Computed values

| Crystal | Symmetry | Case | Theory | Remark | Core-level B 1s binding-energy shift (relative to the perfect crystal) [eV] |
|---|---|---|---|---|---|
| BN | F-43m | Mg on B's site, charge -1, atom: B with 4 N at 1.50 to 1.59 Å, 2.6 Å from the defect | PBEsol ΔSCF on r²SCAN geometries | such values missed their lab check, which had only other elements | -0.73 |